First-principles data

Formula; Symmetry; Theory; Formation enthalpy [eV per atom]
cubic GaAlO3; Pm-3m; r2SCAN+rVV10; -1.8